Calculated properties

LaRhP (lanthanum rhodium phosphide) (I4_1md, no. 109), element: H; r²SCAN; average binding energy of interstitial H 0.34 eV/atom; relative volume change on filling with hydrogen 2.1 %; hydrogen atoms accommodated per host formula unit 0.5; energy above competing phases after full H insertion -11 meV/atom; volume increase per H atom 2.6 Å^3
UIrZn intermetallic (P-62m, no. 189), element: H; r²SCAN; average binding energy of interstitial H 0.09 eV/atom; relative volume change on filling with hydrogen 3.9 %; hydrogen atoms accommodated per host formula unit 0.67; energy above competing phases after full H insertion 28 meV/atom; volume increase per H atom 3.3 Å^3
Ni6Be3Si2 (R-3m), element: H; r²SCAN; average binding energy of interstitial H -0.53 eV/atom; relative volume change on filling with hydrogen 5.0 %; hydrogen atoms accommodated per host formula unit 1.5
Ca2Pt2Tl intermetallic (Immm, no. 71), element: H; r²SCAN; average binding energy of interstitial H 0.43 eV/atom; relative volume change on filling with hydrogen 14.0 %; hydrogen atoms accommodated per host formula unit 4; energy above competing phases after full H insertion 8 meV/atom; volume increase per H atom 4.0 Å^3
LuRu intermetallic (Pm-3m, no. 221); r²SCAN; average binding energy of interstitial H 0.47 eV/atom; relative volume change on filling with hydrogen 27.5 %; energy above competing phases after full H insertion 89 meV/atom; average binding energy per inserted H atom 0.47 eV; volume increase per H atom 3.3 Å^3
GdScBi intermetallic (I4/mmm, no. 139), element: H; r²SCAN; average binding energy of interstitial H 0.75 eV/atom; relative volume change on filling with hydrogen -1.4 %; hydrogen atoms accommodated per host formula unit 0.5; energy above competing phases after full H insertion 18 meV/atom; volume increase per H atom -2.4 Å^3
TiCu3 intermetallic (Pmmn, no. 59); r²SCAN; average binding energy of interstitial H -0.12 eV/atom; relative volume change on filling with hydrogen 10.7 %; hydrogen atoms accommodated per host formula unit 2; energy above competing phases after full H insertion 246 meV/atom; average binding energy per inserted H atom -0.12 eV
HfMn2 intermetallic (P6_3/mmc, no. 194), element: H; r²SCAN; average binding energy of interstitial H 0.21 eV/atom; relative volume change on filling with hydrogen 19.2 %; hydrogen atoms accommodated per host formula unit 3; energy above competing phases after full H insertion 76 meV/atom; magnitude of ΔV per incorporated H atom 3.0 Å^3